DFT results

hexagonal Ru (#194), complex of an interstitial C atom and a substitutional P_Ru defect, pair at 1.71 Å in a cell of 96 lattice sites, no bridging host atoms, 3 Ru in the first shell of C / DFT-r2SCAN / displacement of P off the lattice site: 0.62 Å